Computed values

initially bare MgO(100) surface at HCl coverage of 11.4 nm⁻², 1.41 nm² cell
functional: r2SCAN+rVV10
remark: a rebuilt layer, which a real surface needn't reach; from a provisional projection
mean chlorine–magnesium ICOHP for added chlorine that is 2-fold coordinated by magnesium and sits over 0.6 Å below at least one of those atoms: -1.30 eV
Cl–Mg bond order ⟨ICOBI⟩ for added Cl with 2-fold Mg coordination and at least one bonded Mg more than 0.6 Å above it: 0.16